Simulation summary

According to r2SCAN+D3(BJ), orthorhombic ordered Ta₀.₅Nb₀.₅AsO₅ [Amm2, no. 38] has a lowest optical phonon at the zone centre (negative if imaginary) of 53.74 cm⁻¹, a mean electronic relative permittivity of 3.587 and a long-wavelength refractive index (mean over directions) of 1.894.

According to DFT (PBEsol), hexagonal AuCu₆Si [P6̄m2, no. 187] (remark: without LO-TO splitting) has a top optical phonon of 253 cm⁻¹.

At the optB86b-vdW level, Ti3Mo3Si4 [Amm2] shows a density of states within about 0.2 eV of the Fermi level of 0.740 states/eV per atom.

According to PET-OMat-S (machine-learned potential), tetragonal Fe₂CrCSn [P4/mmm, no. 123] (uniaxial ε_[001] = +3%, ε_⊥ = 0) (remark: without LO-TO splitting) has a top optical phonon of 577 cm⁻¹.

According to HSE06 hybrid DFT, rhombohedral cesium hydride [R3m, no. 160] has a calculated band gap of 3.36 eV. In the lab, CsH (Fm-3m) shows a band gap of 4.4 eV (at zero pressure).

According to r2SCAN+rVV10, monoclinic AlSiTe₃ [C2/m, no. 12] ((001)-plane biaxial strain: +1.5%) has a lowest optical phonon at the zone centre (negative if imaginary) of 65.83 cm⁻¹.

At the HSE06 hybrid DFT level, monoclinic Mg₂HfO₄ [C2/m, no. 12] ((100)-plane biaxial strain: -1.5%) shows a calculated band gap of 5.62 eV.

At the DFT (PBEsol) level, orthorhombic GaAl₂As₃ [C222, no. 21] (keeping the GaAl₂P₃ lattice) shows a calculated smallest direct gap of 1.177 eV.

At the r2SCAN meta-GGA level, monoclinic Sr₂ZnNBi [P2₁/m, no. 11] shows a hole mass (harmonic mean over directions) of 0.115 m_e.

According to DFT-LDA, rocksalt scandium nitride has a density of states within about 0.4 eV of the Fermi level of 0.042 states/eV per atom.

At the DFT (PBEsol) level, trigonal Ta₂Si₃C₅ [P3m1, no. 156] (under uniaxial strain of -2.25% in the [0001] direction) shows a density of states within about 0.2 eV of the Fermi level of 0.279 states/eV per atom, an energy relative to the unstrained cell of 6.476 meV/atom and a uniaxial stress, positive in tension of -7.853 GPa.

At the DFT (PBEsol) level, trigonal In₅GaP₅As [P3m1, no. 156] ((112̄0)-plane biaxial strain: -2%) (remark: without LO-TO splitting) shows a top optical phonon of 367 cm⁻¹.